compound & symmetry & functional & remark & computed band gap [eV] \\
\hline
Ba3Bi2ZnO9 & P-3m1, no. 164 & HSE06 & - & 0.00 \\
Nd(ClO4)3 & P63/m & HSE06 & 4f levels left out & 7.01 \\
SrAlSb2 & C2/c & HSE06 & - & 0.89 \\
Rb3Cu2F7 & I4/mmm, no. 139 & r2SCAN & - & 0.00 \\
Ca3In2Cl8 & C2/m, no. 12 & HSE06 & - & 4.73 \\
LiTlY2Cl8 & P2/m, no. 10 & r2SCAN+rVV10 & - & 3.30 \\
Mo5P4 & I4/m & r2SCAN & - & 0.00 \\
CeIrH4 & C2/c & HSE06 & - & 2.12 \\
CaMgNp2O8 & Cmmm, no. 65 & HSE06 & - & 3.24 \\
Ca4Sb2S & I-42d, no. 122 & HSE06 & - & 1.76 \\
C9H16N2O3 & P-1, no. 2 & HSE06 & - & 5.35 \\
Yb2MgIrO6 & R-3, no. 148 & r2SCAN & - & 0.00 \\